Mn1 Nb2 Si2 (100) surface (P4/mbm), film thickness 6.3 Å
functional: r2SCAN
remark: not the ground state
surface energy: 2.68 J/m²

Al1 B1 In1 P3 (11-20) surface (P3m1), film thickness 5.6 Å
functional: r2SCAN+D4
remark: doubtful: it includes the strain energy of another functional's geometry
surface energy: 0.57 J/m²

Mg1 Pd4 Sn2 Y1 (11-20) surface (R-3m), film thickness 11.5 Å
functional: HSE06
remark: doubtful: it includes the strain energy of another functional's geometry
surface energy: 1.01 J/m²

ordered Ba0.5Ca0.5PtGa (11-20) surface (P-3m1), film thickness 6.6 Å
functional: vdW-DF
remark: doubtful: it includes the strain energy of another functional's geometry
surface energy: 0.90 J/m²